DFT results

According to r²SCAN+D4, the (0001) surface plane of trigonal TaWSe4 (P3m1, No. 156) has a surface energy of 0.16 J/m².

At the r²SCAN+rVV10 level, the (1-20) surface plane of triclinic SiC2H4F4 (P-1, No. 2) shows a surface energy of 0.07 J/m².

At the DFT (r2SCAN) level, the (0001) surface plane of rhombohedral Ti2Ga2O (R-3m, No. 166) (remark: perhaps lowered by a distortion) shows a surface energy of 0.93 J/m².

At the r²SCAN+rVV10 level, the (10-10) surface of Zr5Bi3 (P63/mcm) shows a surface energy of 1.20 J/m².

According to DFT (PBEsol), the (013) surface of TaCoSi (Pnma) (no spin) has a surface energy of 3.04 J/m².

At the DFT (r2SCAN) level, the (100) surface of Mo4Cr4Tc4Si23 (P1) (no spin) (remark: may be polar) shows a surface energy of 2.19 J/m².

According to DFT (r2SCAN), the (10-11) surface plane of hexagonal MgPtSi (P-62m, No. 189) has a surface energy of 1.14 J/m².

According to r²SCAN+rVV10, the (100) surface plane of orthorhombic CaTbAlTe4 (Pnma, No. 62) has a surface energy of 0.48 J/m².

At the DFT (r2SCAN) level, the (100) surface plane of triclinic Lu3As5O12 (P1, No. 1) (remark: may be polar) shows a surface energy of 0.72 J/m².

At the DFT (r2SCAN) level, the (10-11) surface of TiTa6Fe6 (R-3m) shows a surface energy of 2.85 J/m².

At the DFT (r2SCAN) level, the (0001) surface plane of rhombohedral LiAl2SbO6 (R3, No. 146) shows a surface energy of 1.78 J/m².

At the DFT (r2SCAN) level, the (112) surface plane of tetragonal ThTiO4 (I41/a, No. 88) shows a surface energy of 1.20 J/m².

According to DFT (r2SCAN), the (02-1) surface plane of triclinic Nb7Mo4ReO32 (P1, No. 1) has a surface energy of 0.54 J/m².

According to DFT (r2SCAN), the (100) surface plane of NaCl-type ScO has a surface energy of 1.08 J/m².

At the r²SCAN+rVV10 level, the (11-20) surface of Sn3GeTe4 (R3m) shows a surface energy of 0.40 J/m².

At the DFT (r2SCAN) level, the (103) surface plane of chalcopyrite CdSiAs2 shows a surface energy of 0.76 J/m².

According to DFT (r2SCAN), the (013) surface plane of orthorhombic NbNiSi (Pnma, No. 62) (no spin) has a surface energy of 2.59 J/m².

At the r²SCAN+U level, the (100) surface plane of monoclinic BaSr11Fe8O24 (Cm, No. 8) shows a surface energy of 0.69 J/m².

At the DFT (r2SCAN) level, the (011) surface plane of monoclinic La7Sc8ThO24 (Pm, No. 6) shows a surface energy of 1.22 J/m².

At the DFT (r2SCAN) level, the (0001) surface plane of rhombohedral PbMgO3 (R-3, No. 148) shows a surface energy of 1.08 J/m².

At the DFT (r2SCAN) level, the (001) surface plane of MnP-type PdGe shows a surface energy of 1.15 J/m².

At the DFT (r2SCAN) level, the (0001) surface plane of hexagonal Hf10C6As5 (P-6m2, No. 187) shows a surface energy of 0.21 J/m².

According to r²SCAN+rVV10, the (103) surface plane of tetragonal Sr4Bi2O (I4mm, No. 107) (remark: may be polar) has a surface energy of 0.82 J/m².

According to DFT (r2SCAN), the (100) surface plane of orthorhombic Sc3RuBr4 (Pnma, No. 62) has a surface energy of 0.07 J/m².

At the DFT (r2SCAN) level, the (111) surface plane of tetragonal Pd6GaSb (P4/mmm, No. 123) shows a surface energy of 1.39 J/m².

At the DFT (r2SCAN) level, the (01-18) surface plane of rhombohedral YOsIr (R-3m, No. 166) shows a surface energy of 2.17 J/m².

At the DFT (r2SCAN) level, the (111) surface plane of cubic LiZnN (F-43m, No. 216) (remark: may be polar) shows a surface energy of 1.15 J/m².

According to r²SCAN+rVV10, the (110) surface plane of cubic RbTl2BiSe3 (P213, No. 198) has a surface energy of 0.34 J/m².

At the DFT (r2SCAN) level, the (10-1) surface plane of triclinic Rb11Hg(COS)(OCN)11 (P1, No. 1) shows a surface energy of 0.17 J/m².

According to DFT (r2SCAN), the (110) surface of Ca7CuMg16F48 (C2/m) has a surface energy of 0.79 J/m².

According to r²SCAN+rVV10, the (01-12) surface plane of rhombohedral AgRhS2 (R-3m, No. 166) has a surface energy of 0.79 J/m².

At the r²SCAN+rVV10 level, the (110) surface plane of monoclinic Na3AgSn2S6 (C2/m, No. 12) shows a surface energy of 0.60 J/m².